[HSE06 on r2SCAN geometries] SnO2 (P42/mnm) with F on 3.12% of the O sites (1.7×10²¹ cm⁻³), periodic array of neutral dopants, at the undoped r2SCAN lattice, no spin-orbit coupling (remark: this method missed its lab check): calculated ΔEg (undoped host, same electron density, jellium background) = -0.156 eV, optical band gap widening (undoped host, same electron concentration, jellium background) = 1.752 eV, m*e,opt of the undoped host at matched carrier density with jellium compensation = 0.418 mₑ, unscreened plasma frequency of the undoped host with the same number of electrons in a jellium background = 2.38 eV
[TASK on r2SCAN geometries] GaAs (F-43m) with Cd on 1.56% of the Ga sites (3.4×10²⁰ cm⁻³), periodic array of neutral dopants, at the undoped r2SCAN lattice, no spin-orbit coupling (remark: the same calculation in HSE06 missed its lab check): calculated shift in band-gap energy when the undoped host is given as many holes, balanced by a uniform negative background charge = 0.004 eV, absorption-edge blueshift for the pristine host with as many holes and a uniform compensating background = 0.288 eV, hole optical effective mass (undoped host, same hole concentration, jellium background) = 0.385 mₑ, unscreened plasma energy of the undoped host at the same hole concentration with a jellium background = 1.11 eV
[TASK on r2SCAN+rVV10 geometries] As-doped 2H-WSe2 (P63/mmc) with 2.08% of Se sites substituted (6.7×10²⁰ cm⁻³), bulk layered material, ordered neutral dopants, lattice constants fixed at pristine r2SCAN+rVV10 values, SOC neglected (remark: the same calculation in HSE06 missed its lab check): calculated shift in band-gap energy when the undoped host is given as many holes, balanced by a uniform negative background charge = 0.004 eV
[r²SCAN] SiGe (F-43m) with a substitutional antimony concentration of 1.5×10²¹ cm⁻³ (6.25% of the germanium sublattice), ordered alloy, neutral dopants in a periodic supercell, undoped r2SCAN lattice parameters, without SOC (remark: the same calculation in HSE06 missed its lab check): calculated ΔEg (undoped host, same electron density, jellium background) = -0.017 eV
[TASK on r2SCAN geometries] 4H-SiC (P63mc) with P on 2.08% of the Si sites (1.0×10²¹ cm⁻³), periodic array of neutral dopants, site beside 4 C (quasi-cubic), at the undoped r2SCAN lattice, site symmetry 3m, no spin-orbit coupling (remark: the same calculation in HSE06 missed its lab check; another form is close in energy, and other methods may prefer it): calculated ΔEg (undoped host, same electron density, jellium background) = -0.026 eV, m*e,opt of the undoped host at matched carrier density with jellium compensation = 0.417 mₑ, unscreened plasma frequency of the undoped host with the same number of electrons in a jellium background = 1.83 eV